Compound & Symmetry & Functional & Largest on-site spin moment [μ_B] \\
\hline
MgCu$_{3}$Ni$_{4}$O$_{8}$ & R$\bar{3}$m, #166 & r2SCAN & 1.680 \\
Li$_{2}$Mn$_{3}$O$_{6}$ & P$\bar{1}$, #2 & PBE+U & 3.830 \\